Simulation summary

According to r²SCAN, P segregated to the Σ3 (112)[1-10] coherent twin STGB in body-centred cubic W (substituting for W, 8.13 solute atoms per nm²) (remark: the solute changed the boundary's structure) has a minimum P-W internuclear distance of 2.52 Å, a closest P-P approach of 2.74 Å, a P solute Bader net charge of -0.81 e and an expansion normal to the boundary relative to the clean boundary of -0.35 Å.